Calculated properties

HfO$_6$SiSn (P222$_1$), P2221 chemical order, 0% hetero-pairs | PBE | heat of formation -2.46 eV/atom
Al$_{11}$NiTa$_4$ (C222), -2% equibiaxial strain in (001) | LDA | a 5.215 angstrom | b-axis length 8.314 angstrom | c-axis lattice parameter 10.73 angstrom | crystal density 7.702 g cm⁻³ | average nearest-neighbor distance 2.604 angstrom | shortest Al nearest-neighbour distance 2.585 angstrom